Experimentally, Al2CO (hexagonal, P63mc) has a refractive index of 2.11 (at 589 nm, in the basal plane). We ran GGA-PBEsol on tetragonal Al$_{2}$CO (aluminum monoxycarbide) [#122] and found that its n$_{∞}$ (orientational average) is 2.392 and its signed birefringence (n$_{ε}$ − n$_{ω}$) is -0.042.

When tetragonal Ag$_{2}$CuNbTe$_{4}$ [#111] is calculated with GGA-PBEsol, the n$_{∞}$ (orientational average) is 2.982.